compound  symmetry  case  functional  remark  result
lanthanum yttrium lutetium oxide (La2Y2Lu2O9)  P3m1, trigonal  -2.4% strain applied along the [0001] axis  r²SCAN  -  strain-induced change in total energy 2.900 meV/atom; uniaxial tensile stress (negative in compression) -2.695 GPa
intermetallic NbMnCoAl  F-43m, cubic  (001) in-plane biaxial strain of -1.5%, no out-of-plane cell relaxation  PBEsol0  doubtful: it includes the strain energy of another functional's geometry  strain-induced change in total energy -3.366 meV/atom
anatase-type stannic oxide  I4_1/amd, tetragonal  +3% strain applied along the [001] axis  PBE+D3  -  strain-induced change in total energy 4.551 meV/atom; uniaxial tensile stress (negative in compression) 3.565 GPa
intermetallic TiNiCuAl  P4mm, tetragonal  (001) in-plane biaxial strain of +2.4%, no out-of-plane cell relaxation  EAM (force field)  doubtful: it relaxed to a cell whose proportions differ from the given one's by over 8%  strain-induced change in total energy 9.720 meV/atom; average in-plane normal stress (+ tensile, − compressive) 4.360 GPa
tungsten mononitride  I4/mmm, tetragonal  (001) biaxial strain, ε = +2.4%  PET-OMAD-S (machine-learned potential)  -  strain-induced change in total energy 26.80 meV/atom; average in-plane normal stress (+ tensile, − compressive) 14.35 GPa
yttrium titanium tin oxide (Y4Ti3SnO14)  R-3m, rhombohedral  +1.5% [1-100]/[11-20] shear strain  r²SCAN  -  strain-induced change in total energy 0.955 meV/atom; shearing stress 1.680 GPa
dinickel germanide  Pnma, orthorhombic  +2.25% [010]/[001] shear strain  PET-OMat-S (machine-learned potential)  -  strain-induced change in total energy 0.849 meV/atom; shearing stress 1.008 GPa
WSSe  P-6m2, hexagonal  (0001) in-plane biaxial strain of -2.4%, no out-of-plane cell relaxation  PET-MAD-S 1.6+D3(BJ) (machine-learned potential)  -  strain-induced change in total energy 19.17 meV/atom; average in-plane normal stress (+ tensile, − compressive) -6.914 GPa